Relaxed structures from a DFT study of CH3C(CH2)NCH adsorbed on Ni/Si-terminated NiSi(010) (axes b < a < c)

They can include metastable forms and reference structures, such as a clean host or a free molecule. Learned potentials proposed many of the starting structures, and made any amorphous part.

A slab (C4H6NNi40Si40), relaxed in rev-vdW-DF2 with the first 32 atoms held:
91
Lattice="11.2008 0 0 -5.6004 10.3126 0 0 0 25" pbc="T T F"
Ni 1.742 0.04 6
Ni 7.342 0.04 6
Si -0.473 0.931 6
Si 5.128 0.931 6
Ni 1.058 2.618 6
Ni 6.659 2.618 6
Si 3.273 3.509 6
Si 8.873 3.509 6
Ni 1.742 5.196 6
Ni 7.343 5.196 6
Si -0.473 6.087 6
Si 5.128 6.087 6
Ni 1.058 7.774 6
Ni 6.659 7.774 6
Si -2.328 8.666 6
Si 3.273 8.666 6
Si 2.328 1.647 7.682
Si 7.928 1.647 7.682
Ni -1.058 2.538 7.682
Ni 4.542 2.538 7.682
Si 0.473 4.225 7.682
Si 6.073 4.225 7.682
Ni -1.742 5.117 7.682
Ni 3.858 5.117 7.682
Si -3.273 6.803 7.682
Si 2.328 6.803 7.682
Ni -1.058 7.695 7.682
Ni 4.542 7.695 7.682
Si 0.473 9.382 7.682
Si 6.073 9.382 7.682
Ni -1.742 10.273 7.682
Ni 3.858 10.273 7.682
Si 5.151 0.914 9.334
Ni 6.652 2.631 9.342
Si 3.263 3.53 9.338
Si 8.852 3.518 9.341
Si -0.463 6.092 9.332
Ni 1.067 7.777 9.331
Si -2.349 8.682 9.329
Ni 7.353 0.045 9.376
Ni 1.743 0.056 9.356
Si -0.466 0.945 9.354
Ni 1.073 2.632 9.402
Ni 1.748 5.207 9.367
Ni 7.322 5.205 9.387
Si 5.119 6.09 9.37
Ni 6.636 7.787 9.356
Si 3.288 8.664 9.373
Ni 4.544 2.518 10.949
Si 7.94 1.677 11.033
Ni -1.078 2.544 11.023
Si 0.402 4.254 11.012
Ni -1.752 5.13 11.002
Si -3.253 6.832 11.008
Si 2.334 6.798 11.042
Ni -1.077 7.696 10.965
Si 0.455 9.347 10.999
Si 6.045 9.37 11.025
Ni -1.707 10.263 11.039
Ni 3.868 10.289 11.039
Si 2.392 1.628 11.056
Si 6.05 4.207 11.08
Ni 3.89 5.122 11.074
Ni 4.51 7.686 11.104
Ni 1.756 0.036 12.544
Ni 7.298 0.072 12.495
Ni 1.075 2.673 12.499
Ni 1.669 5.232 12.531
Ni 7.34 5.283 12.532
Si -0.344 0.923 12.633
Ni 6.678 2.626 12.642
Si 3.202 3.533 12.614
Si 8.759 3.524 12.64
Ni 1.029 7.802 12.564
Ni 6.692 7.822 12.56
Si 5.159 0.914 12.696
Si -0.463 6.088 12.684
Si -2.367 8.61 12.68
Si 3.153 8.684 12.663
Si 5.182 6.131 12.773
C 5.162 2.148 14.062
N 4.375 3.338 14.076
H 3.177 5.832 14.28
C 4.256 5.728 14.499
C 4.699 4.371 14.848
H 5.622 1.891 15.02
H 6.721 3.921 15.346
H 4.543 6.46 15.264
C 5.782 4.213 15.86
H 5.951 5.148 16.404
H 5.552 3.414 16.583

A slab (C4H6NNi40Si40), relaxed in rev-vdW-DF2 with the first 32 atoms held:
91
Lattice="11.2008 0 0 -5.6004 10.3126 0 0 0 25" pbc="T T F"
Ni 1.742 0.04 6
Ni 7.342 0.04 6
Si -0.473 0.931 6
Si 5.128 0.931 6
Ni 1.058 2.618 6
Ni 6.659 2.618 6
Si 3.273 3.509 6
Si 8.873 3.509 6
Ni 1.742 5.196 6
Ni 7.343 5.196 6
Si -0.473 6.087 6
Si 5.128 6.087 6
Ni 1.058 7.774 6
Ni 6.659 7.774 6
Si -2.328 8.666 6
Si 3.273 8.666 6
Si 2.328 1.647 7.682
Si 7.928 1.647 7.682
Ni -1.058 2.538 7.682
Ni 4.542 2.538 7.682
Si 0.473 4.225 7.682
Si 6.073 4.225 7.682
Ni -1.742 5.117 7.682
Ni 3.858 5.117 7.682
Si -3.273 6.803 7.682
Si 2.328 6.803 7.682
Ni -1.058 7.695 7.682
Ni 4.542 7.695 7.682
Si 0.473 9.382 7.682
Si 6.073 9.382 7.682
Ni -1.742 10.273 7.682
Ni 3.858 10.273 7.682
Si -0.452 0.947 9.325
Ni 1.062 2.636 9.342
Si 8.866 3.53 9.344
Si 5.154 6.083 9.344
Si 3.251 8.676 9.328
Ni 1.757 0.05 9.362
Ni 7.33 0.06 9.351
Si 5.116 0.95 9.354
Ni 6.644 2.629 9.365
Si 3.28 3.503 9.367
Ni 1.742 5.192 9.378
Ni 7.351 5.207 9.353
Si -0.475 6.088 9.365
Ni 1.049 7.785 9.365
Ni 6.682 7.783 9.396
Si -2.321 8.666 9.363
Si 2.315 1.657 11.041
Si 7.942 1.654 11.023
Ni -1.08 2.536 10.988
Si 0.441 4.218 11.043
Si 6.048 4.204 11.02
Ni 3.884 5.098 11.031
Si 2.408 6.798 10.984
Ni 4.56 7.698 10.978
Si 0.435 9.412 11.02
Si 6.025 9.416 11.009
Ni 3.858 10.289 10.957
Ni 4.493 2.53 11.105
Ni -1.712 5.104 11.074
Si -3.222 6.78 11.07
Ni -1.066 7.692 11.059
Ni -1.729 10.298 11.05
Ni 1.161 7.825 12.449
Ni 1.661 0.102 12.543
Ni 7.311 5.188 12.55
Ni 1.722 5.274 12.522
Ni 6.683 7.845 12.526
Ni 7.371 0.063 12.553
Ni 1.013 2.646 12.575
Ni 6.654 2.623 12.552
Si 5.225 6.099 12.643
Si -0.483 0.911 12.684
Si 5.169 0.906 12.748
Si 3.127 3.52 12.691
Si 8.781 3.455 12.662
Si -0.4 6.159 12.734
Si 3.281 8.664 12.662
Si -2.384 8.764 12.654
H -2.404 6.492 14.197
N -1.235 8.92 14.154
C -0.645 10.173 14.245
C -1.333 6.533 14.478
C -0.879 7.856 14.898
H 5.457 0.103 15.186
H -1.11 5.745 15.207
H 1.092 8.438 15.501
C 0.168 8.016 15.945
H 0.407 7.053 16.409
H -0.152 8.719 16.733

A slab (C4H6NNi40Si40), relaxed in rev-vdW-DF2 with the first 32 atoms held:
91
Lattice="11.2008 0 0 -5.6004 10.3126 0 0 0 25" pbc="T T F"
Ni 1.742 0.04 6
Ni 7.342 0.04 6
Si -0.473 0.931 6
Si 5.128 0.931 6
Ni 1.058 2.618 6
Ni 6.659 2.618 6
Si 3.273 3.509 6
Si 8.873 3.509 6
Ni 1.742 5.196 6
Ni 7.343 5.196 6
Si -0.473 6.087 6
Si 5.128 6.087 6
Ni 1.058 7.774 6
Ni 6.659 7.774 6
Si -2.328 8.666 6
Si 3.273 8.666 6
Si 2.328 1.647 7.682
Si 7.928 1.647 7.682
Ni -1.058 2.538 7.682
Ni 4.542 2.538 7.682
Si 0.473 4.225 7.682
Si 6.073 4.225 7.682
Ni -1.742 5.117 7.682
Ni 3.858 5.117 7.682
Si -3.273 6.803 7.682
Si 2.328 6.803 7.682
Ni -1.058 7.695 7.682
Ni 4.542 7.695 7.682
Si 0.473 9.382 7.682
Si 6.073 9.382 7.682
Ni -1.742 10.273 7.682
Ni 3.858 10.273 7.682
Ni 1.741 0.052 9.345
Si -0.459 0.955 9.342
Si 5.149 0.96 9.32
Ni 1.051 2.64 9.339
Ni 7.36 5.184 9.333
Si 5.158 6.099 9.333
Si -2.357 8.636 9.318
Ni 7.338 0.066 9.401
Ni 6.668 2.632 9.363
Si 3.263 3.492 9.351
Si 8.906 3.523 9.373
Ni 1.737 5.195 9.382
Si -0.468 6.067 9.362
Ni 1.048 7.788 9.363
Ni 6.671 7.792 9.406
Si 3.272 8.698 9.357
Ni -1.769 10.27 10.893
Ni 9.517 0.017 11.039
Si 2.311 1.675 11.024
Si 7.961 1.687 11.047
Si 6.037 4.197 11.01
Ni 3.877 5.097 10.958
Si -3.269 6.682 11.04
Si 2.42 6.816 10.968
Ni -1.084 7.657 11.008
Ni 4.556 7.727 10.997
Si 0.363 9.401 11.021
Ni -1.053 2.547 11.073
Ni 4.491 2.504 11.067
Si 0.476 4.213 11.084
Ni -1.686 5.094 11.122
Si -5.093 9.453 11.093
Ni 1.167 7.857 12.438
Ni 7.299 0.08 12.475
Ni 1.779 5.293 12.521
Ni 6.596 7.74 12.473
Si -2.538 8.588 12.483
Ni 6.604 2.621 12.572
Ni 1.133 2.705 12.641
Ni 7.261 5.166 12.588
Si 3.251 8.725 12.64
Ni 1.915 0.169 12.7
Si -0.292 0.945 12.694
Si 5.097 0.882 12.721
Si 8.743 3.469 12.706
Si 3.26 3.562 12.719
Si 5.132 6.012 12.672
Si -0.352 6.206 12.745
C 3.774 0.091 13.9
N -1.629 8.953 13.987
H -2.17 6.38 14.48
C -1.11 6.691 14.533
C -1.003 8.148 14.808
H 3.578 0.567 14.872
H -0.599 6.096 15.302
H -0.016 9.745 15.861
H 0.737 8.127 16.031
C -0.217 8.67 15.961
H -0.76 8.495 16.906

A slab (C4H6NNi40Si40), relaxed in rev-vdW-DF2 with the first 32 atoms held:
91
Lattice="11.2008 0 0 -5.6004 10.3126 0 0 0 25" pbc="T T F"
Ni 1.742 0.04 6
Ni 7.342 0.04 6
Si -0.473 0.931 6
Si 5.128 0.931 6
Ni 1.058 2.618 6
Ni 6.659 2.618 6
Si 3.273 3.509 6
Si 8.873 3.509 6
Ni 1.742 5.196 6
Ni 7.343 5.196 6
Si -0.473 6.087 6
Si 5.128 6.087 6
Ni 1.058 7.774 6
Ni 6.659 7.774 6
Si -2.328 8.666 6
Si 3.273 8.666 6
Si 2.328 1.647 7.682
Si 7.928 1.647 7.682
Ni -1.058 2.538 7.682
Ni 4.542 2.538 7.682
Si 0.473 4.225 7.682
Si 6.073 4.225 7.682
Ni -1.742 5.117 7.682
Ni 3.858 5.117 7.682
Si -3.273 6.803 7.682
Si 2.328 6.803 7.682
Ni -1.058 7.695 7.682
Ni 4.542 7.695 7.682
Si 0.473 9.382 7.682
Si 6.073 9.382 7.682
Ni -1.742 10.273 7.682
Ni 3.858 10.273 7.682
Ni 1.759 0.027 9.333
Si -0.443 0.943 9.333
Si 3.243 3.48 9.318
Ni 1.741 5.208 9.345
Si -0.459 6.111 9.342
Si 5.149 6.116 9.32
Ni 1.051 7.797 9.339
Ni 7.337 0.039 9.382
Si 5.132 0.911 9.362
Ni 1.071 2.636 9.405
Ni 6.649 2.631 9.363
Si 8.873 3.542 9.357
Ni 7.338 5.222 9.401
Ni 6.668 7.789 9.363
Si 3.263 8.648 9.351
Si -2.295 8.68 9.373
Ni 3.831 5.114 10.894
Si 2.332 1.526 11.04
Si 8.021 1.66 10.968
Ni 4.517 2.501 11.008
Ni -1.044 2.571 10.997
Si 5.964 4.245 11.021
Ni -1.684 5.173 11.039
Si -3.24 6.843 11.047
Si 2.311 6.831 11.024
Si 6.037 9.353 11.011
Ni 3.877 10.253 10.958
Si 0.507 4.296 11.093
Ni -1.053 7.703 11.073
Ni 4.491 7.66 11.067
Si 0.476 9.369 11.084
Ni -1.686 10.25 11.122
Ni 6.768 2.701 12.438
Ni 7.379 0.137 12.521
Ni 0.995 2.584 12.473
Si 3.063 3.432 12.483
Ni 7.299 5.236 12.475
Ni 1.66 0.01 12.589
Si 8.851 3.568 12.641
Ni 6.604 7.777 12.572
Ni 1.133 7.861 12.641
Si 10.733 0.856 12.672
Si 5.248 1.05 12.744
Ni 1.915 5.326 12.7
Si 5.097 6.039 12.721
Si -0.292 6.102 12.694
Si -2.457 8.626 12.706
Si 3.26 8.718 12.719
C 3.773 5.248 13.899
N 3.971 3.797 13.987
H 3.432 1.224 14.481
C 4.492 1.536 14.533
C 4.6 2.993 14.806
H 3.577 5.724 14.871
H 5.005 0.941 15.301
H 5.551 4.597 15.883
H 6.371 3.007 15.982
C 5.393 3.513 15.955
H 4.885 3.285 16.907

A slab (C4H6NNi40Si40), relaxed in rev-vdW-DF2 with the first 32 atoms held:
91
Lattice="11.2008 0 0 -5.6004 10.3126 0 0 0 25" pbc="T T F"
Ni 1.742 0.04 6
Ni 7.342 0.04 6
Si -0.473 0.931 6
Si 5.128 0.931 6
Ni 1.058 2.618 6
Ni 6.659 2.618 6
Si 3.273 3.509 6
Si 8.873 3.509 6
Ni 1.742 5.196 6
Ni 7.343 5.196 6
Si -0.473 6.087 6
Si 5.128 6.087 6
Ni 1.058 7.774 6
Ni 6.659 7.774 6
Si -2.328 8.666 6
Si 3.273 8.666 6
Si 2.328 1.647 7.682
Si 7.928 1.647 7.682
Ni -1.058 2.538 7.682
Ni 4.542 2.538 7.682
Si 0.473 4.225 7.682
Si 6.073 4.225 7.682
Ni -1.742 5.117 7.682
Ni 3.858 5.117 7.682
Si -3.273 6.803 7.682
Si 2.328 6.803 7.682
Ni -1.058 7.695 7.682
Ni 4.542 7.695 7.682
Si 0.473 9.382 7.682
Si 6.073 9.382 7.682
Ni -1.742 10.273 7.682
Ni 3.858 10.273 7.682
Si -0.436 0.899 9.33
Si 5.128 0.911 9.35
Ni 1.054 2.627 9.326
Si 3.217 3.502 9.312
Si 8.846 3.545 9.313
Si 5.181 6.12 9.291
Si 3.265 8.703 9.339
Ni 7.332 0.05 9.372
Ni 1.754 0.05 9.397
Ni 6.662 2.621 9.363
Ni 1.708 5.209 9.387
Ni 7.368 5.223 9.359
Si -0.505 6.083 9.401
Ni 1.022 7.784 9.354
Ni 6.686 7.796 9.355
Si -2.305 8.654 9.393
Ni -1.054 2.531 10.856
Ni 4.525 2.531 10.928
Ni 3.88 5.143 10.864
Si 7.975 1.647 11.032
Si 6.016 4.245 10.968
Si 2.384 6.858 10.952
Ni 4.54 7.708 10.968
Si 0.408 9.35 11.032
Si 6.065 9.371 11.042
Si 2.318 1.718 11.089
Si 0.486 4.152 11.102
Ni -1.694 5.075 11.143
Si -3.277 6.758 11.089
Ni -1.78 10.285 11.065
Ni 3.917 10.303 11.065
Ni -1.12 7.662 11.172
Ni 1.865 5.282 12.427
Ni 7.343 0.04 12.501
Ni 6.598 2.655 12.472
Ni 7.261 5.165 12.549
Ni 1.12 7.798 12.527
Ni 1.618 0.147 12.585
Si 5.221 0.899 12.625
Si 3.407 3.605 12.634
Ni 6.566 7.764 12.573
Si -0.51 1.142 12.734
Si 8.771 3.408 12.651
Si 5.11 5.987 12.665
Si 3.237 8.641 12.653
Si -2.551 8.7 12.675
Ni 1.268 2.736 12.81
Si -0.33 6.058 12.772
C -1.287 2.498 13.944
N -0.017 3.12 14.339
H -1.922 5.163 14.602
C -0.861 5.447 14.607
H 9.345 2.178 14.836
C 0.104 4.346 14.799
H 1.821 5.638 15.093
H -0.689 6.279 15.304
H 2.113 3.897 15.451
C 1.38 4.71 15.499
H 1.131 4.914 16.556
